First-principles data

r2SCAN+U run on orthorhombic manganese selenite in Pnma finished: formation energy = -1.4 eV per atom; vs measured: MnSeO3 (amorphous): formation enthalpy = -165.9 kcal/mol (298 K, solution calorimetry)
DFT-r2SCAN run on monoclinic Cs3Mo5S10Cl3 in P21 finished: formation energy = -1.3 eV per atom
optB86b-vdW run on hexagonal NaSnP in P63mc finished: formation energy = -0.3 eV per atom
DFT-r2SCAN run on tetragonal iron(II) niobate in P42/mnm finished: formation energy = -2.6 eV per atom
DFT-PBE run on GdScVB6 in Pmma finished: formation energy = -0.7 eV per atom
r2SCAN+rVV10 run on BaSn2S5 in P1 finished: formation energy = -0.9 eV per atom
DFT-PBE run on rhombohedral lutetium tungstate in R32 finished: formation energy = -2.7 eV per atom
DFT-r2SCAN run on rhombohedral Ba3Sc4F18 in R3, non-spin-polarized finished: formation energy = -4.2 eV per atom
DFT-r2SCAN run on rhombohedral LuMg2Rh4Bi in R-3m finished: formation energy = -0.6 eV per atom
DFT-r2SCAN run on trigonal In4PbBi4 in P3m1 finished: formation energy = -0.1 eV per atom
r2SCAN+U+rVV10 run on MnO(OH) in P1 finished: formation energy = -1.7 eV per atom; vs measured: MnO(OH) (monoclinic, P21/c): formation enthalpy = -577 kJ/mol, or -1.5 eV/atom (298 K)
DFT-HSE06 run on monoclinic ferrous fluoride in C2/m finished: formation energy = -2.6 eV per atom; vs measured: FeF2 (P42/mnm): formation enthalpy = -711.6 kJ/mol (298 K)
DFT-r2SCAN run on Mn3RuC in P-4m2 finished: formation energy = 0.0 eV per atom
DFT-r2SCAN run on orthorhombic Cs3Au3Sb2 in Cmce finished: formation energy = -0.6 eV per atom
r2SCAN+U run on tetragonal UO2(OH) in I4/m finished: formation energy = -2.7 eV per atom
r2SCAN+rVV10 run on rhombohedral Na3GdF6 in R-3 finished: formation energy = -3.5 eV per atom
DFT-PBE run on cubic Li2CuGe in F-43m finished: formation energy = -0.3 eV per atom
DFT-r2SCAN run on scheelite-type yttrium orthophosphate finished: formation energy = -3.2 eV per atom
DFT-r2SCAN run on rhombohedral MnRhH3 in R-3c finished: formation energy = -0.2 eV per atom
r2SCAN+U run on PbNi2F6 in Fm-3m finished: formation energy = -2.3 eV per atom
r2SCAN+U run on monoclinic K2FeSiO4 in Pc finished: formation energy = -2.3 eV per atom
r2SCAN+U run on tetragonal LaMn2NF4 in I41/a finished: formation energy = -2.7 eV per atom
r2SCAN+D4 run on P4S13 in P1 finished: formation energy = -0.1 eV per atom
r2SCAN+rVV10 run on rhombohedral strontium nitride hydride in R-3m finished: formation energy = -0.8 eV per atom
DFT-r2SCAN run on monoclinic Na3Zn2IrO6 in C2/m finished: formation energy = -1.5 eV per atom
DFT-r2SCAN run on cubic potassium hexafluoroprotactinate(V) in Fm-3m finished: formation energy = -3.8 eV per atom
DFT-r2SCAN run on SrAlSi in P63/mmc finished: formation energy = -0.5 eV per atom
DFT-PBE run on spinel Lu2MgS4 finished: formation energy = -1.9 eV per atom
DFT-r2SCAN run on rhombohedral Y3Cu2Al7 in R-3m finished: formation energy = -0.5 eV per atom
DFT-r2SCAN run on orthorhombic K3ScBi2 in Ibam finished: formation energy = -0.7 eV per atom
DFT-PBE run on hexagonal YHTe in P63/mmc finished: formation energy = -1.1 eV per atom
DFT-r2SCAN run on tetragonal Tl2AlF5 in P4/mmm finished: formation energy = -2.9 eV per atom